1. CdCr2SnO6 [R3, rhombohedral]: DFT (r2SCAN) (remark: doubtful) hole eff. mass (directional harmonic avg.) 3.513 m_e
2. Sr6TeS4Se [C2/m, monoclinic]: SCAN hole eff. mass (directional harmonic avg.) 0.546 m_e
3. Ba2SrMoO6 [Fm-3m, cubic]: DFT (PBEsol) (remark: doubtful) hole eff. mass (directional harmonic avg.) 1.897 m_e, modulus of rigidity (Hill average) 30.18 GPa, Hill-averaged Young's modulus 83.26 GPa, Poisson's ratio (Hill) 0.379
4. C12H12Se4 [C2/m, monoclinic], at 4.5 GPa: r2SCAN+D3(BJ) (remark: doubtful) hole eff. mass (directional harmonic avg.) 0.662 m_e
5. ordered Mg0.4Cd0.6S [I-4m2, tetragonal]: rSCAN hole eff. mass (directional harmonic avg.) 0.542 m_e
6. aluminum tetraoxycarbide [Cmc21, orthorhombic], shear strain of +2.25% between the [010] and [100] directions: LAK (remark: doubtful) hole eff. mass (directional harmonic avg.) 6.176 m_e
7. Lu5CuSe6S2 [R3m]: DFT (r2SCAN) (remark: doubtful) hole eff. mass (directional harmonic avg.) 1.021 m_e
8. Mg3TeSe2 [Immm, orthorhombic], -1% biaxial strain parallel to (010): WC hole eff. mass (directional harmonic avg.) 0.446 m_e, E_strain 1.944 meV per atom, average in-plane stress (tensile positive) -1.455 GPa
9. ZrPtS4 [P2/m], +2% biaxial strain in the (100) plane, other dimensions held: rev-vdW-DF2 hole eff. mass (directional harmonic avg.) 0.623 m_e, E_strain 7.123 meV per atom, average in-plane stress (tensile positive) 2.841 GPa
10. C3H9ClSn [P21/m, monoclinic], at 1 GPa: mBJ (remark: doubtful) hole eff. mass (directional harmonic avg.) 4.292 m_e
11. CFN [Imm2, orthorhombic]: EV93 (remark: doubtful) hole eff. mass (directional harmonic avg.) 4.611 m_e
12. C12H14N4O6Zn [P-1, triclinic], at 1 GPa: r2SCAN+D3(BJ) (remark: doubtful) hole eff. mass (directional harmonic avg.) 2.540 m_e
13. thortveitite-type indium disilicate, ε_[001] = -0.8%, uniaxial: DFT (r2SCAN) (remark: doubtful) hole eff. mass (directional harmonic avg.) 2.245 m_e
14. Pb3SnMgTe5 [R3m], -1% uniaxial strain along [11-20]: DFT (PBEsol) hole eff. mass (directional harmonic avg.) 0.115 m_e, E_strain 0.491 meV per atom, stress along the uniaxial loading direction (positive for tension) -0.499 GPa
15. ordered In0.5Al0.5P0.5As0.5 [P3m1, trigonal]: HLE17 hole eff. mass (directional harmonic avg.) 0.231 m_e
16. C4H8N2O2Se [P-1, triclinic], ε_[010] = +3%, uniaxial: r2SCAN+D3(BJ) (remark: doubtful: two programs disagree under rVV10) hole eff. mass (directional harmonic avg.) 3.091 m_e
17. Cs3TaO4 [Imm2, orthorhombic]: LDA+U (remark: doubtful) hole eff. mass (directional harmonic avg.) 4.648 m_e
18. LuInSe2 [R3m, rhombohedral]: DFT (r2SCAN) hole eff. mass (directional harmonic avg.) 0.239 m_e
19. ordered InTe0.5Se0.25S0.25 [R3m, rhombohedral]: r2SCAN+D4 hole eff. mass (directional harmonic avg.) 0.199 m_e
20. ordered Hg0.5Zn0.5O [R-3m, rhombohedral], -2.4% (10-10) biaxial strain, out-of-plane dimension fixed: DFT (PBEsol) (remark: doubtful) hole eff. mass (directional harmonic avg.) 1.186 m_e
21. SrAu2SiS4 [I222, orthorhombic]: TASK hole eff. mass (directional harmonic avg.) 0.659 m_e
22. Mg2BeCd3S6 [P3m1, trigonal]: DFT (r2SCAN) hole eff. mass (directional harmonic avg.) 0.574 m_e, modulus of rigidity (Hill average) 15.90 GPa, Hill-averaged Young's modulus 44.01 GPa, c11 80.45 GPa, c12 55.06 GPa
23. niobia [P-1, triclinic]: DFT-LDA (remark: doubtful) hole eff. mass (directional harmonic avg.) 3.008 m_e
24. quartz (silicon dioxide) [P3221, trigonal]: GLLB-SC (remark: doubtful) hole eff. mass (directional harmonic avg.) 3.486 m_e